{"compound": "(11-20)-oriented PdNiCuIn2 surface", "space_group": "No. 156", "system": "8.6 Å slab", "method": "HSE06", "electron work function [eV]": 4.33}
{"compound": "ScAuSn", "system": "thin film exposing the (10-10) face, roughly 8 angstroms thick, using the ordered phase's crystallographic axes, outermost gold atoms replaced by copper", "method": "HSE06", "electron work function [eV]": 4.29}
{"compound": "Zr2Pt2Ga", "space_group": "C2/c", "system": "(010) surface, 11.2 Å film", "method": "vdW-DF2", "electron work function [eV]": 4.21}
{"compound": "(110)-oriented Ti3MoSi4 surface", "space_group": "No. 36", "system": "11.7 Å slab", "method": "HISS+SOC", "electron work function [eV]": 4.65}
{"compound": "MgY4In3", "space_group": "I4/mmm", "system": "(100) surface, 7.9 Å film", "method": "HSE06", "electron work function [eV]": 3.78}
{"compound": "CaCu4P2", "space_group": "P42/mnm", "system": "(001) surface, 5.6 Å film", "method": "PBEsol", "electron work function [eV]": 4.28}
{"compound": "(10-10)-oriented MnPdS2 surface", "space_group": "No. 166", "system": "4.5 Å slab", "method": "PBEsol", "electron work function [eV]": 5.01}
{"compound": "(10-10)-oriented Sc3Ga surface", "space_group": "No. 194", "system": "10.7 Å slab", "method": "vdW-DF", "electron work function [eV]": 2.55}